Computed values

Q: What does PBEsol + harmonic transition-state theory on rescaled r2SCAN geometries and vibrations give for iodine interstitial migration in rhodium silicide (RhSi) (Pnma) (ground state I_Si with the Si atom pushed out, slow axis [100]) (remark: not checked against measurements; the lowest interstitial has a host atom off its site, which may take a high barrier to reach; the small cell strains the interstitial, raising its energy; the small cell strains the saddle, raising its energy; one saddle of the network is mostly a move of host atoms, with an assumed prefactor; a lower path may have been missed; most of the impurity would be trapped at vacancies, so a measured diffusivity would be lower)?
A: The log₁₀ D (D in m²/s) at 100 °C is -45.7, the log₁₀ D (D in m²/s) at 400 °C is -28.3, the log₁₀ D (D in m²/s) at 800 °C is -20.2, the diffusion activation energy Q (from the slope of the Arrhenius plot at 400 °C) is 2.90 eV and the log10 of the diffusion pre-exponential factor D_0 (m²/s) at 400 °C is -6.6.

Q: What does r2SCAN meta-GGA give for a Si vacancy near the interface of SiO2 on relaxed Si0.25Ge0.75(001) (2.4 Å into the Si0.25Ge0.75 from interface 1, at a site bonded to 2 Ge + 2 Si) (remark: one site in one model; includes a wider rearrangement of the stack; not converged with the cell's size; the same calculation in HSE06 missed its lab check)?
A: The -1/-2 CTL relative to the Si0.25Ge0.75 VBM is 0.33 eV.

Q: What does r2SCAN with semicore states give for an O atom (bonded to 3 In and 1 Zn at 2.11 to 2.15 Å) in a-InGaZnO (In:Ga:Zn = 3:2:1) (defect-free, melt-quenched sample 4) (remark: such values missed their lab check; a learned potential made the glass)?
A: The C_Q(¹⁷O) is 2.83 MHz.

Task: estimate the r2SCAN meta-GGA result for the point defect Ru_Hf in hafnium carbide (HfC) (Fm-3m).
Answer: Bader charge on Ru 0.70 e, atomic magnetic moment of ruthenium 0 μ_B, relaxation volume -5.5 Å^3 and d_min(Ru-C) 2.31 Å

Task: estimate the LAK on r2SCAN geometries result for a Zn atom (bonded to 4 O at 1.92 to 2.03 Å) in a-InGaZnO (In:Ga:Zn = 1:1:4) (defect-free, melt-quenched sample 6) (remark: such values missed their lab check; a learned potential made the glass).
Answer: electric quadrupole interaction constant C_Q(⁶⁷Zn) 18.5 MHz

Q: What does r2SCAN meta-GGA give for a Zn atom (bonded to 5 O; 3.44 Å from the defect) at interstitial H (charge +1; as a hydroxyl; nearest metals Zn at 2.5 Å, Zn at 2.6 Å, Zn at 2.6 Å, Zn at 2.7 Å and Zn at 2.9 Å) in amorphous oxide of In and Zn in the atomic ratio 1:2 (remark: not checked against measurements; a learned potential made the glass; without the cell's charged background, about 0.2 eV higher per unit of positive charge; with the core hole its sign may differ)?
A: The Zn 1s BE shift (initial state only) vs. mean Zn BE of the defect-free film is -0.53 eV and the initial-state contribution to the Zn 1s binding energy shift, referenced to the same atom with no defect present is 0.00 eV.

Q: What does PBEsol ΔSCF on r2SCAN+rVV10 geometries give for a Ti atom (in C9H21O3Ti; bonded to 3 O, and to N of the surface) of the adsorbed product of the step Ti(OiPr)4 → Ti(OiPr)3* + OiPr* on clean TiN(100) (adsorbed at an areal density of 0.86/nm²) (remark: its lab check passed, but had no case like this; not fully relaxed in its magnetic state; its calibration, in a metal, may not carry over; the product may have lower forms; less sure for a transition metal in a compound)?
A: The binding energy of the Ti 2p3/2 photoemission line (zero at the Fermi level, calibrated using one measured line) is 454.80 eV.

Q: What does r2SCAN ΔSCF on r2SCAN+rVV10 geometries give for a Cl atom (bonded to Cl, and to Zr of the surface; accepting an H bond from O) of intact adsorbed Cl2 on hydroxyl-covered monoclinic ZrO2(-111) with a bridging OH density of 4.5 × 10¹⁴ cm⁻² (adsorbed at an areal density of 0.75/nm²) (remark: not checked against measurements; at best metastable, as a reacted form is lower; a bond of the surface opens)?
A: The Cl 2p3/2 core-level shift in the initial-state approximation (referenced to Cl bonded to Cl in gas-phase Cl2) is -1.93 eV.

Task: estimate the ωB97X-D3(BJ) result for the gas-phase ligand-exchange reaction Ta(CH3O)5 + AlCl3 → Ta(CH3O)4Cl + Al(CH3O)Cl2.
Answer: newly formed Ta–Cl bond distance in product 1 2.39 Å, Mayer bond order of the new Ta-Cl bond in the first product 0.93, Hirshfeld partial charge on the Ta atom of the first product 0.82 e, newly formed Al–O bond distance in product 2 1.67 Å, Mayer bond order of the new Al-O bond in the second product 1.25 and Hirshfeld (stockholder) charge on the second product's Al atom 0.60 e

Q: What does HSE06 hybrid DFT give for Ti_Ga-Li_Ga in beta-gallium oxide (C2/m) (charge +1, spin 1, on the Ga site with 4 O at a mean 1.84 Å and the Ga site with 6 O at a mean 2.00 Å, about C1 symmetry, nucleus: Ti with 6 O at 1.75 to 2.21 Å, part of the defect, 4.55 Å from the atom with the most spin) (remark: transition-metal guests' couplings missed their lab check)?
A: The ⁴⁷Ti hyperfine matrix eigenvalue with the smallest absolute value is 0.05 MHz, the intermediate-magnitude principal value of the ⁴⁷Ti hyperfine tensor is 0.09 MHz, the principal value of A(⁴⁷Ti) with the largest magnitude is -0.11 MHz and the core-polarization contribution to the ⁴⁷Ti isotropic hyperfine coupling is -0.03 MHz.

Task: estimate the RPBE//rev-vdW-DF2 result for the conversion of adsorbed CH3CH2OH to adsorbed CH2CH2OH plus adsorbed hydrogen on Ru(0001) covered beforehand by 1.3 COD per nm² (1.59 nm² cell, cod: 1,5-cyclooctadiene) (remark: the reactant is unbound in this method, so this means little).
Answer: activation energy (E_a) relative to the adsorbed reactant state 0.94 eV

Task: estimate the r2SCAN ΔSCF result for Sc_Si-Cl_C in 4H-silicon carbide (4H polytype, charge +2, on the C site with 4 Si at 1.89 Å and the Si site with 4 C at 1.88 to 1.89 Å, atom: C with 3 Si at 1.82 to 1.86 Å and 1 Sc at 2.06 Å, 2.1 Å from the defect) (remark: such values missed their lab check).
Answer: ΔE_B(C 1s) relative to the same site in the perfect lattice -0.36 eV, C 1s XPS chemical shift vs. the mean of all carbon sites in the defect-free crystal -0.38 eV, C 1s initial-state CLS vs. the equivalent site in defect-free bulk -0.27 eV and final-state relaxation contribution to the C 1s BE shift from the perfect-lattice value at the same site -0.09 eV